## Cd$_3$Sc, slab model of the (0001) surface, ~7 Å thick, outermost Cd replaced by Hg
PBE results
work function Φ: 4.04 eV

## (010)-oriented monoclinic WNbGe$_2$Si$_2$ surface in Cm, slab thickness = 6.6 Å
rev-vdW-DF2 results
work function Φ: 4.67 eV